DFT results

- bare Cu(111), Br atom (in BrGa; bonded to Ga) of reacted GaBr3 (split into BrGa (on Cu) and 2 × Br (on Cu)), coverage 1.14 per nm²: PBEsol ΔSCF on r2SCAN+rVV10 geometries (remark: its lab check passed, but had no case like this; other products may be lower; a charge-transfer final state, so the main line may lie higher) Br 3d5/2 core-level binding energy (CLBE, Fermi-level reference, aligned to one measured peak) 68.92 eV